Simulation summary

CoTa9O24 in P1
functional: r²SCAN+rVV10
net spin moment: 0.00 μB per atom

HgZnTe2 in I-42d, tetragonal
functional: hybrid DFT (HSE06)
net spin moment: 0.00 μB per atom

Ni3PdZn4 in I4/mmm, tetragonal
functional: DFT (r2SCAN)
net spin moment: 0.00 μB per atom

Al4AsP3 in Amm2, orthorhombic
functional: r²SCAN+rVV10
net spin moment: 0.00 μB per atom

YAlSeS2 in Pnma, orthorhombic
functional: r²SCAN+rVV10
net spin moment: 0.00 μB per atom

Ge7Si in P-43m, cubic
functional: DFT (r2SCAN)
net spin moment: 0.00 μB per atom

LiCd2 in P6222, hexagonal
functional: DFT (r2SCAN)
net spin moment: 0.00 μB per atom

Mg4Ni9Ge6 in P6/mmm
functional: DFT (r2SCAN)
net spin moment: 0.00 μB per atom